1. hydroxylated α-cristobalite SiO2(101) (single silanols, 4.9 OH/nm²), band of the symmetric N-H stretch of NH2 bonded to Mo (one mode per cell) at the reacting site after the step O-MoCl4* + NH3 → O-MoCl3(NH2)* + HCl (earlier: MoCl5 binds at O-H and loses Cl as HCl), cell area 1.6 nm²: r2SCAN+rVV10 (remark: the product may have lower forms) mean bond distance of the stretching bonds 1.016 Å, k_∥ (Cartesian, interatomic, along the bond) 40.8 eV/Å²
2. otherwise H-terminated Si(110), band of the Si-H stretch of SiH bonded to three Si (one mode per cell) at the reacting site after the step SiH2CH3* → SiH* + CH4(g) (at two bonded surface atoms (Si-SiH2CH3 and Si-H)), cell area 1.3 nm²: GGA-PBEsol (remark: the product may have lower forms) mean bond distance of the stretching bonds 1.507 Å